First-principles data

In5N2Sb3 (space group R3m)
functional: PET-OMat-S (machine-learned potential)
arithmetic mean of the Voigt and Reuss shear moduli: 10.55 GPa
E_Hill: 29.17 GPa
c11: 45.48 GPa
c12: 30.72 GPa
c13: 39.17 GPa
c33: 90.95 GPa

InSbSTe2 (space group R3m)
functional: SevenNet-0+D3(BJ) (machine-learned potential)
c44: 4.24 GPa
Poisson's ratio (Hill): 0.416

ordered Cd0.5Zn0.5S (space group P3m1), (10-10) biaxial strain, ε = +1%
functional: vdW-DF-C09
CBM effective mass: 0.14 m₀

GeTiO3 (space group R-3)
functional: MACE-MPA-0 (machine-learned potential)
remark: without LO-TO splitting
maximum zone-center phonon frequency (no LO-TO splitting): 654 1/cm